{"formula": "α-cristobalite SiO2(101) with 4.9 Q³ silanols/nm²", "case": "O atom (in C4H10AlO4; bonded to 2 O) of the adsorbed product of the step O-AlMe(OiPr)* + O3 → O-Al(OiPr)(OOOMe)* (earlier: AlMe2(OiPr) monomer binds at O-H and loses Me as CH4), adsorbed at a surface density of 0.61 × 10¹⁴ per cm²", "xc": "r²SCAN ΔSCF on r²SCAN+rVV10 geometries", "remark": "not checked against measurements; the product may have lower forms", "initial-state part of the O 1s shift (relative to O bonded to 2 O in gaseous O3) [eV]": -4.46}